DFT results

| compound | symmetry | theory | remark | energy of mixing from SnS2 and NbS2 in the P-3m1 structure [meV/atom] |
|---|---|---|---|---|
| Nb3SnS8 | P-3m1 | HSE06+D3(BJ) | doubtful: the cell and its end members may not have kept one structure | 107.4 |